DFT results

Cl substituting for Cu at the metastable form of the coincidence interface of Al-terminated θ-CuAl2(001) with Ta-terminated WC-type TaN(0001), solute occupying an Cu site 2.2 Å from the interface plane, one per 1.08 nm², surface cells matched 3:15, rotated by 15°, TaN strained 0.1% and -3.7% by r²SCAN (remark: not checked against measurements; an idealized interface, with no sites tried inside the TaN; the clean interface may be only metastable; may depend strongly on the coverage; the solute relaxes over 1 Å off that site) -> segregation energy from its most stable form, off the lattice sites beside an empty Cu site, in bulk CuAl2 (negative if bound) -1.36 eV